Computed values

formula & space group & system & functional & remark & result \\
\hline
amorphous SiO$_{2}$ with a surface Si-CH$_{3}$ density of 4.1 nm⁻² & - & F atom (bonded to C of the surface) of reacted ClF3 (split into ClF (with no bond to the surface), CH3F (with CH3 from the slab, with no bond to the surface) and F (on Si)), coverage 0.69 per nm² & r2SCAN ΔSCF on r2SCAN+rVV10 geometries & not checked against measurements; one small patch, and a learned potential made the glass; other products may be lower & ΔE$_{B}$(F 1s) vs. the mean for inequivalent Cl-bound F in ClF$_{3}$(g) -1.97 eV; initial-state part of the F 1s shift (relative to F bonded to Cl in gaseous ClF3, the mean over its unlike such atoms) -2.10 eV; final-state (screening) part of the F 1s shift (relative to F bonded to Cl in gaseous ClF3, the mean over its unlike such atoms) 0.13 eV \\
IGZO & P2/m, #10 & defect pair of the fluorine interstitial and a magnesium-for-zinc substitution, Ga and Zn ordered in rows, charge -1, atom: F with 1 Mg at 1.91 Å, 1 Ga at 1.95 Å, 1 Zn at 2.01 Å and 6 O at 2.32 to 2.48 Å, part of the defect & PBEsol ΔSCF on r2SCAN geometries & such values missed their lab check, which had only other elements & F 1s binding energy minus that of fluorine substituting for oxygen in charge state +1 -1.80 eV \\
adsorbate-free Ir (111) facet & - & F atom (bonded to Ti; one of 2 alike) of intact adsorbed TiF4, coverage 0.98 per nm² & PBEsol ΔSCF on r2SCAN+rVV10 geometries & not checked against measurements & F 1s BE shift (after adding the work function of the surface without adsorbates, reference: F attached to Ti in TiF$_{4}$ vapor) -3.84 eV \\
bare α-Al2O3(0001) & - & F atom (bonded to Si; one of 2 alike) of intact adsorbed SiF4, coverage 0.73 per nm² & r2SCAN ΔSCF on r2SCAN+rVV10 geometries & not checked against measurements; partly dissociated, with a bond stretched by over 18%; a bond of the surface opens & F 1s core-electron binding energy shift (ΔCEBE) relative to F bound to Si in an isolated SiF$_{4}$ molecule -2.33 eV; F 1s initial-state shift vs. Si-bound F in SiF$_{4}$(g) -1.13 eV; core-hole screening part of the F 1s CLS relative to F bonded to Si in an isolated SiF$_{4}$ molecule -1.20 eV \\
clean m-HfO$_{2}$(-111) & - & F atom (bonded to C, and to Hf of the surface) of intact adsorbed CF4, coverage 0.76 per nm² & r2SCAN ΔSCF on r2SCAN+rVV10 geometries & not checked against measurements & F 1s core-electron binding energy shift (ΔCEBE) relative to F bound to C in an isolated CF$_{4}$ molecule -0.53 eV; F 1s initial-state shift vs. C-bound F in CF$_{4}$(g) 1.10 eV; core-hole screening part of the F 1s CLS relative to F bonded to C in an isolated CF$_{4}$ molecule -1.63 eV \\
Si(100)-(2×1), with one H on each dimer atom & - & F atom (bonded to Si of the surface; one of 2 alike) of reacted XeF2 (split into Xe (with no bond to the surface) and 2 × F (on Si)), coverage 0.85 per nm² & PBEsol ΔSCF on r2SCAN+rVV10 geometries & not checked against measurements; other products may be lower & F 1s core-electron binding energy shift (ΔCEBE) relative to F bound to Xe in an isolated XeF$_{2}$ molecule -1.26 eV \\
bare RuAl(110) surface & - & F atom (bonded to N; one of 3 alike) of intact adsorbed NF3, coverage 1.00 per nm² & r2SCAN ΔSCF on r2SCAN+rVV10 geometries & not checked against measurements; at best metastable, as a reacted form is lower & F 1s BE shift (after adding the work function of the surface without adsorbates, reference: F attached to N in NF$_{3}$ vapor) -4.87 eV; F 1s BE shift, initial-state part (adsorbate-free surface WF added, reference: F bonded to N in gas-phase NF$_{3}$) -0.40 eV; final-state contribution to the F 1s core-level shift relative to F bonded to N in gas-phase NF$_{3}$, with the work function of the adsorbate-free surface added -4.47 eV \\
bare W(110) & - & F atom (bonded to Si, and to W of the surface; F-Si 1.84 Å, F-surface W 2.12 Å; one of 2 alike) of intact adsorbed SiF4, coverage 0.88 per nm² & r2SCAN ΔSCF on r2SCAN+rVV10 geometries & not checked against measurements; partly dissociated, with a bond stretched by over 18%; at best metastable, as a reacted form is lower & F 1s BE shift (after adding the work function of the surface without adsorbates, reference: F attached to Si in SiF$_{4}$ vapor) -4.89 eV; F 1s BE shift, initial-state part (adsorbate-free surface WF added, reference: F bonded to Si in gas-phase SiF$_{4}$) -0.73 eV; final-state contribution to the F 1s core-level shift relative to F bonded to Si in gas-phase SiF$_{4}$, with the work function of the adsorbate-free surface added -4.16 eV \\
bare TiSi$_{2}$ (001) substrate (C54 phase) & - & F atom (bonded to W; F-W 1.90 Å) of intact adsorbed WF6, coverage 0.64 per nm² & r2SCAN ΔSCF on r2SCAN+rVV10 geometries & not checked against measurements; the thin slab distorts; the surface is metastable, as it has a lower form; at best metastable, as a reacted form is lower & F 1s BE shift (after adding the work function of the surface without adsorbates, reference: F attached to W in WF$_{6}$ vapor) -6.82 eV; F 1s BE shift, initial-state part (adsorbate-free surface WF added, reference: F bonded to W in gas-phase WF$_{6}$) -4.37 eV; final-state contribution to the F 1s core-level shift relative to F bonded to W in gas-phase WF$_{6}$, with the work function of the adsorbate-free surface added -2.45 eV \\
Mo(110), with half a layer of O in threefold hollows (2×1) & - & F atom (bonded to W; one of 4 alike) of intact adsorbed WF6, coverage 0.89 per nm² & RPBE ΔSCF on r2SCAN+rVV10 geometries & not checked against measurements & F 1s BE shift (after adding the work function of the surface without adsorbates, reference: F attached to W in WF$_{6}$ vapor) -3.90 eV \\
bare Ge(100) slab with p(2×2) dimer buckling & - & F atom (bonded to Ge of the surface; one of 2 alike) of reacted F2 (split into 2 × F (on Ge)), coverage 0.78 per nm² & PBEsol ΔSCF on r2SCAN+rVV10 geometries & not checked against measurements; other products may be lower & chemical shift ΔE$_{b}$ of the fluorine 1s binding energy relative to fluorine bonded to fluorine in F$_{2}$ vapour -8.11 eV \\
gallium nitride & - & defect pair of the fluorine interstitial and the fluorine interstitial, charge -2, atom: F with 5 Ga at 1.91 to 2.45 Å, 4 N at 2.42 to 2.46 Å and 1 F at 2.46 Å, part of the defect & PBEsol ΔSCF on r2SCAN geometries & such values missed their lab check, which had only other elements & F 1s binding energy minus that of fluorine substituting for nitrogen in charge state +2 -3.64 eV \\
Ru(0001), with a full layer of H in fcc hollows & - & F atom (bonded to Ru of the surface) of adsorbed atomic F, coverage 0.99 per nm² & r2SCAN ΔSCF on r2SCAN+rVV10 geometries & not checked against measurements; at best metastable, as a reacted form is lower & F 1s BE shift (after adding the work function of the surface without adsorbates, reference: F attached to H in HF vapor) -7.94 eV; F 1s BE shift, initial-state part (adsorbate-free surface WF added, reference: F bonded to H in gas-phase HF) -2.07 eV; final-state contribution to the F 1s core-level shift relative to F bonded to H in gas-phase HF, with the work function of the adsorbate-free surface added -5.87 eV \\